Computed values

Al3Zr (I4/mmm, #139), Zr-on-Al antisite (ZrAl), the 4c Al site, D023 structure by PBEsol + dilute-defect thermodynamics (remark: not checked against measurements) => effective energy of formation of the defect at low temperature, stoichiometric crystal 2.71 eV
amorphous phase of In-Ga-Zn-O with 2:1:2 cation stoichiometry, In atom (bonded to 5 O; 3.08 Å from the defect) at interstitial H (charge -1; as a hydroxyl; nearest metals Zn at 2.5 Å, In at 2.7 Å, Ga at 2.7 Å, Ga at 2.9 Å and Ga at 3.0 Å) by LAK on r²SCAN geometries (remark: such values missed their lab check, which had only other elements; a learned potential made the glass; it may ionize in a larger cell; metals trap two of the electrons, and in HSE06 such forms are almost never as stable as charge +1; includes a lasting rearrangement of the glass) => ¹¹⁵In NMR quadrupolar coupling parameter C_Q 224 MHz
gas-phase dipolar dissociation e⁻ + PtCl2(CO) → PtCl2⁻ + CO⁺ + e⁻ by ωB97M-V//ωB97X-D3(BJ) (remark: not checked against measurements) => thermochemical threshold Eth(0 K) 12.09 eV
bare (100) face of MgO, Zr atom (bonded to 4 Cl, and to O of the surface) of intact adsorbed ZrCl4, coverage 0.71 per nm² by r²SCAN+rVV10 (remark: a bond of the surface opens) => Zr–Cl bond length 2.45 Å, Zr–O(surf) bond length 1.92 Å, height above the topmost non-hydrogen atom of the adsorbate-free surface 2.4 Å
aqueous [Si(C6H4O2)2(OH)2]²⁻, octahedral, singlet, ligand bound by 4 phenolic O; ligand, in any protonation state: catecholate by B3LYP-D4/C-PCM with no outer waters => internuclear distance between the most positively charged H and the O bonded to it 0.966 Å, E_ZPE 535.9 kJ mol⁻¹, Si coordination number 6
one N atom replacing one O atom in amorphous In-Ga-Zn oxide (In:Ga:Zn atomic ratio 1:4:1), at an O site originally bonded to Zn at 1.96 Å, Zn at 1.98 Å, Ga at 2.02 Å, In at 2.17 Å by HSE (remark: a learned potential made the glass; not checked against measurements, and a related check on crystals missed; a single hole may be bound too weakly; one site in one model; includes a lasting rearrangement of the glass) => effective correlation energy U_eff -0.76 eV
low-density amorphous structure of InGaZnO4 at 5.53 grams per cubic centimetre, O atom (neighbours Ga at 1.82 Å (which has 4 O), Ga at 1.89 Å (3 O), In at 2.06 Å (5 O); 3.01 Å from the defect) at an O vacancy (charge 0; the missing O was bonded to 2 In, 1 Ga and 1 Zn; nearest metals Ga at 1.4 Å, Zn at 1.6 Å, In at 2.5 Å, In at 2.9 Å and Ga at 3.1 Å) by HSE06 on r²SCAN geometries (remark: such values missed their lab check; a learned potential made the glass) => ¹⁷O C_Q 5.51 MHz, EFG asymmetry parameter η 0.34
TiN(111)/o-Hf0.5Zr0.5O2/TiN(111) capacitor with 5.6 excess O atoms/nm², Ti atom (bonded to 3 N at 2.08 to 2.23 Å, 1 C at 2.09 Å and 2 O at 2.18 to 2.19 Å; bonded to the added C; in the electrode's outer plane that the polarization points away from) at C on O's site (1.4 Å outside the electrode's outer plane that the polarization points away from) in a stack by PBEsol ΔSCF on r²SCAN geometries (remark: atoms' shifts narrowly missed their lab check; one small model of the interface; the oxide has a head-to-head domain wall) => EB(Ti 2p3/2) relative to EF, calibrated to one measured peak 455.48 eV, Ti 2p binding energy shift with respect to the average peak position within the electrode without the defect -0.11 eV, initial-state component of the Ti 2p binding-energy shift, referenced to the average peak position inside the electrode in the defect-free structure -0.05 eV, screening contribution to the Ti 2p binding-energy shift, referenced to the average inside the electrode of the defect-free stack -0.06 eV
Si-I, Se-vacancy complex (SeSi–VSi), charge -1, spin 1/2, about Cs symmetry, nucleus: Si with 4 Si at 2.36 Å, 4.05 Å from the atom with the most spin, mean of 2 alike by DD-PBE0 on HSE06 geometries (remark: sensitive to the k-mesh) => net spin within the atom's Voronoi cell 0.018 electrons
MoF6 adsorbate on the clean (0001) surface of cobalt, coverage 1.19 per nm², intact by r²SCAN+rVV10 (remark: at best metastable, as a reacted form is lower in r2SCAN+rVV10) => minimum F-Co distance between adsorbate F and surface Co 2.01 Å, largest Mo-F bond length change, adsorbed minus free molecule 0.163 Å
5-layer stack of WSe2 in AbA BaB CbC BaB AbA stacking, sites lettered from the bottom, anions in capitals by HSE06-D3(BJ) on r²SCAN+rVV10 geometries (remark: not checked against measurements) => electrostatic potential step Δφ across the slab (vacuum above minus below) -0.1 mV, 2D electric polarization along the upward surface normal -0.001 pC/m
Ba5Al5Pb (P-6m2, #187), r2SCAN structure by LAK => Fermi velocity averaged over the Fermi surface 5.18 ×10⁵ m/s
N2H4* dissociation to 2 NH2* on the N/Ti termination of TiN(100) by optB88-vdW//rev-vdW-DF2 (remark: not checked against measurements) => reaction energy relative to isolated adsorbed species, without coadsorbate interactions -1.63 eV
amorphous In-Ga-Zn oxide (In:Ga:Zn = 2:3:1), O atom (bonded to 4 In; 2.88 Å from the defect) at an O vacancy holding one H (charge +1; as H on metal; the missing O was bonded to 2 In, 1 Ga and 1 Zn; nearest metals Ga at 1.8 Å, In at 2.1 Å, Zn at 2.5 Å, In at 2.5 Å and In at 3.6 Å) by r²SCAN (remark: such values missed their lab check; a learned potential made the glass) => ¹⁷O C_Q -2.32 MHz, EFG asymmetry parameter η 0.73
rutile GeO2, substitutional Al on the Ge site (AlGe), charge -1, no free-carrier scattering, 1e20 defects/cm³ by r²SCAN + T-matrix and Boltzmann transport (remark: this method missed its lab check on dopants that give free carriers; the defect's scattering is probably a little low) => mean phonon relaxation rate due to defect scattering at 1.5 THz 0.081 ns⁻¹, mean phonon relaxation rate due to defect scattering at 2 THz 0.23 ns⁻¹, mean phonon relaxation rate due to defect scattering at 3 THz 1.0 ns⁻¹, mean phonon relaxation rate due to defect scattering at 4 THz 4.0 ns⁻¹, mean phonon relaxation rate due to defect scattering at 6 THz 36 ns⁻¹, mean phonon relaxation rate due to defect scattering at 8 THz 62 ns⁻¹
Te + Au system (two neutral atoms in free space), lowest electronic state found, classical scattering by the repulsive part of the potential, Au striking Te at rest, by laboratory energy by scalar-relativistic r²SCAN (remark: not checked against measurements) => nuclear stopping cross section at 254 eV 699 eV Å², nuclear stopping cross section at 763 eV 1410 eV Å², nuclear stopping cross section at 2544 eV 2730 eV Å², nuclear stopping cross section at 7631 eV 4600 eV Å²
amorphous phase of In-Ga-Zn-O with 4:1:1 cation stoichiometry, interstitial H (charge 0; as H on metal; nearest metals Zn at 1.7 Å, In at 2.7 Å, In at 2.7 Å, In at 2.8 Å and In at 3.0 Å) by r²SCAN (remark: not checked against measurements; a learned potential made the glass; this form is never the stable one in HSE06) => standard deviation σ of the entire In, Ga and H hyperfine pattern in ESR 18.4 mT, root-mean-square width of the entire electron spin resonance spectrum arising from indium, gallium and hydrogen hyperfine interactions (neglecting the nucleus that broadens it most) 10.5 mT, participation ratio (PR) of the spin density as a fraction of a roughly 170-atom cell 0.028
4H-SiC(0001) with all surface Si atoms passivated by one OH each, etch step (*C)3Si(OH) + HBr(g) → (*C)3SiBr + H2O(g) (HBr replacing OH), 0.98 nm² cell by r²SCAN+rVV10 (remark: on the hexagonally stacked one of this polytype's two terraces; the saddle covers only a later part of the step; the saddle may be that of another motion) => Δμz per cell (TS − initial surface, z pointing out of the surface) -1.00 e Å
an O vacancy near the interface of amorphous HfO2 on amorphous In3GaZn2O8, 5.1 Å into the amorphous HfO2 from interface 1, total charge +2, reaction: H in the O vacancy + H on a nearby anion → the vacancy + H2 by r²SCAN + transition-state theory with a kT/h prefactor (remark: one path at one site in one model; not checked against measurements) => log10 of the ZPE-corrected reverse rate constant in s⁻¹ at 125 °C 6.9, log10 of the ZPE-corrected reverse rate constant in s⁻¹ at 400 °C 9.6
amorphous phase of In-Ga-Zn-O with 1:3:6 cation stoichiometry, Ga atom (neighbours O at 1.84, 1.86 and 1.86 Å; nearest metal Ga at 2.61 Å; 3.25 Å from the defect) with the most spin in its sphere at an O vacancy holding one H (charge 0; as H on metal; the missing O was bonded to 1 Ga and 3 Zn; nearest metals Zn at 1.5 Å, Ga at 2.1 Å, Zn at 2.6 Å, Zn at 3.1 Å and Ga at 3.2 Å) by LAK on r²SCAN geometries (remark: a learned potential made the glass; this form is never the stable one in HSE06) => s-projected atomic spin population (PAW sphere) 0.056 electrons, p-orbital spin population in the atom's PAW sphere 0.095 electrons, atomic d spin population ρd within the PAW radius 0.014 electrons
Cl atom loss from gaseous TeCl4 to form TeCl3 by CCSD(T)//ωB97X-D3(BJ) (remark: not checked against measurements) => bond dissociation energy at 0 K 2.51 eV
reaction tmm* → CH2C(CH)CH2* + H* on N-terminated ε-TaN(10-11), tmm: trimethylenemethane by RPBE//rev-vdW-DF2 (remark: not checked against measurements) => reaction energy relative to isolated adsorbed species, without coadsorbate interactions -0.18 eV
clean C54-TiSi2(001), surface Si atom (bonded to Si and 4 Ti, and to P of the adsorbate; 0.1 Å above the adsorbate-free surface's top heavy atom) beside reacted PH3 (split into PH2 (on Si and Ti) and H (on Si and Ti)), coverage 0.64 per nm² by PBEsol ΔSCF on r²SCAN+rVV10 geometries (remark: its lab check passed, but had no case like this; the thin slab distorts; the surface is metastable, as it has a lower form; other products may be lower) => EB(Si 2p3/2) (EF = 0, calibrated to one experimental line) 99.56 eV, Si 2p3/2 CLS relative to the substrate component 0.40 eV
non-crystalline In-Zn oxide of metal composition In:Zn = 1:1, 12 O atoms (those within 4 Å of the defect) at an O vacancy (charge +2; the missing O was bonded to 3 In and 2 Zn; nearest metals In at 2.0 Å, In at 2.4 Å, Zn at 2.5 Å, Zn at 2.7 Å and In at 2.7 Å) by r²SCAN (remark: not checked against measurements; a learned potential made the glass; without the cell's charged background, about 0.2 eV higher per unit of positive charge) => average initial-state O 1s core-level binding energy shift relative to the same atoms in the defect-free structure 0.03 eV